Task: estimate the r2SCAN result for an O atom (bonded to 2 In and 2 Zn; 2.73 Å from the defect) at an O vacancy holding one H (charge -1; as H on metal; the missing O was bonded to 1 In, 1 Ga and 1 Zn; nearest metals Ga at 1.5 Å, Zn at 1.7 Å, In at 2.3 Å, Zn at 3.0 Å and Zn at 3.3 Å) in low-density amorphous structure of InGaZnO₄ at 5.24 grams per cubic centimetre (remark: such values missed their lab check; a learned potential made the glass; it may ionize in a larger cell; metals trap two of the electrons, and in HSE06 such forms are almost never as stable as charge +1; the sign means little, as η is near 1).
Answer: C_Q(¹⁷O) -2.04 MHz and quadrupolar asymmetry parameter η_Q 0.94

Task: estimate the harmonic transition-state theory on optB88-vdW//rev-vdW-DF2 result for the reaction Al(hfac)I* → Al(hfac)* + I* on Al/Cu-terminated θ-CuAl2(101) (hfac: hexafluoroacetylacetonate) (remark: the same calculation in rev-vdW-DF2 missed its lab check on barriers).
Answer: log10(k_f/s⁻¹) at 200 °C 8.9, log10(k_f/s⁻¹) at 300 °C 9.6, log10(k_f/s⁻¹) at 400 °C 10.1 and log10 of the reverse reaction rate per site in s⁻¹ at unit coverages and 300 °C 11.3

Task: estimate the ωB97M-V//ωB97X-D3(BJ) result for the gas-phase dissociation Co(tBu-dad)2⁻ → Co(tBu-dad)⁻ + tBu-dad (tBu-dad: 1,4-di-tert-butyl-1,4-diazabutadiene) (remark: not checked against measurements; spin-contaminated; a ground state's spin is unsure).
Answer: dissociation energy at 0 K 3.29 eV

Task: estimate the RPBE//r2SCAN+rVV10 result for the reaction Pt(MeCp)Me3 → Pt(MeCp)Me2* + Me* (dissociative adsorption) on uncovered Al(111) surface (1.10 nm² surface cell) (remark: r2SCAN+rVV10 missed its lab check on barriers; a barrierless path may exist; a higher saddle may lie on the way; a lower path may exist).
Answer: activation energy from the adsorbed state 0.15 eV, E_TS relative to separated reactants 0.65 eV and energetic span δE, max(E_j − E_i) with state j after state i 0.65 eV

Q: What does r2SCAN ΔSCF on r2SCAN+rVV10 geometries give for an O atom (in a molecule with no bond to the surface; bonded to H and C; accepting an H bond from N, donating an H bond to N) of intact adsorbed EtCOOH on β-Si3N4(0001) with 6.0 NH2 and 6.0 NH per nm² (coverage 0.67 per nm²) (remark: its lab check passed, but had no case like this)?
A: The BE(O 1s) relative to E_vac of the surface prior to adsorption (single-line experimental calibration) is 536.69 eV.

Task: estimate the r2SCAN+rVV10 result for single-layer CuLaP₂S₆ with the CuInP₂S₆ structure (P↓, relaxed from a polar initial configuration) (remark: not checked against measurements; another form is lower than the polar one).
Answer: valence-band maximum (VBM) at Γ vs. vacuum above the slab -6.271 eV and energy of the conduction band bottom at K with the top-side vacuum level set to zero -4.013 eV

Task: estimate the r2SCAN on r2SCAN+rVV10 geometries result for a freestanding (1̄11)-oriented monoclinic Hf₀.₅Zr₀.₅O₂ (P21/c) thin film with a thickness of 6 cation layers (Hf and Zr in alternate planes, with 2 H2O taken up on each face, doped with 1 Ge for Hf per 44 Å² cell, dopants in the outermost cation layer at the face with the higher vacuum level before doping) (remark: the same calculation in r2SCAN+rVV10 missed its lab check; includes a lasting rearrangement of the host).
Answer: segregation energy of germanium relative to the middle of the film, negative if favourable -0.658 eV per Ge

Q: What does r2SCAN+rVV10 give for an isolated slab with 3 metal-atom layers built from bulk antipolar Pbca ZrO₂ in the (011) orientation (indices defined for lattice constants 10.1, 5.3, 5.1 Å, nothing adsorbed) (remark: not checked against measurements; the film left that phase as it relaxed, and what it became depends on the search)?
A: The excess normal force per unit width per face along the 7.32 Å cell edge (positive in tension) is 0.41 N/m.

Q: What does r2SCAN give for cleavage through a sheet of Ta on Ru sites in the (0001) plane of Ru (P63/mmc) (15.79 Ta per nm² or 1 per primitive cell of the plane, neutral cell, cut between atomic planes 2.13 Å apart) (remark: may be of another magnetic state)?
A: The unrelaxed separation energy at an opening displacement of 2.2 Å is 5.257 J/m2 and the energy per unit area to pull the two halves far apart without relaxation is 5.829 J/m2.

Q: What does HSE06 ΔSCF on r2SCAN geometries give for an arsenic-on-nitrogen substitution paired with an interstitial beryllium atom in gallium mononitride (charge +2, atom: As with 4 Ga at 2.26 to 2.28 Å and 1 Be at 2.90 Å, part of the defect) (remark: such values missed their lab check)?
A: The As 3d binding energy minus that of arsenic substituting for gallium in charge state +2 is -4.30 eV.

Task: estimate the DD-RSH-CAM result for a gold-on-indium substitution in InAlP₂ (P4̄m2).
Answer: nearest-neighbour Au–P distance, charge state -2 2.46 Å and Au displacement from the ideal lattice site, charge state -2 0.02 Å

Q: What does LAK on r2SCAN geometries give for an O atom (bonded to 2 In and 1 Ga; 3.76 Å from the defect) at an O vacancy (charge +2; the missing O was bonded to 1 In and 2 Ga; nearest metals Ga at 2.2 Å, In at 2.2 Å, Ga at 2.8 Å, Zn at 3.0 Å and In at 3.1 Å) in amorphous mixed oxide of indium, gallium and zinc in the atomic proportions 2:3:1 (remark: such values missed their lab check; a learned potential made the glass)?
A: The C_Q(¹⁷O) is 4.62 MHz.